Calculated properties

Formula; Space group; System; Theory; Remark; Result
ordered Sn0.625Ge0.375O; P4mm; +1.5% biaxial strain in the (001) plane; DFT-LDA; -; effective mass of electrons 0.25 mₑ
Nb2Mn; I4/mmm; -; RPA@r2SCAN; -; E_f -0.07 eV atom⁻¹
Hf3Mn2Pd; P4/mmm; -2% biaxial strain in the (110) plane; r²SCAN; doubtful; ΔE vs. the undeformed cell 12.04 meV atom⁻¹
Cd4HgO5; I4/m; -; SCAN+rVV10; -; DOS within ~0.2 eV of EF 0.141 states/eV per atom
AgF6Ru; R-3; +2.4% uniaxial strain along [0001]; r²SCAN; doubtful; directional harmonic mean hole mass ⟨1/mh*⟩⁻¹ 1.455 mₑ
CaCl5Ti; C2/c; -; r2SCAN+D3(BJ); -; net magnetic moment μ 0.14 μB/atom
Cu5NbRuW; Pmm2; -; MACE-MPA-0 (machine-learned potential); -; "polycrystalline shear modulus in the Voigt-Reuss-Hill approximation 48.84 GPa; aggregate Young's modulus Y (VRH) 133.4 GPa; VRH Poisson's ratio 0.365; longitudinal acoustic velocity (polycrystalline average) 4.674 km s⁻¹; transverse acoustic velocity vT in polycrystalline form 2.154 km s⁻¹; Debye temperature ΘD from the average sound velocity 301.8 K"
In2O4Yb; C2/m; -; r²SCAN; -; average distance from the In site to its 5 nearest neighbors 2.145 Å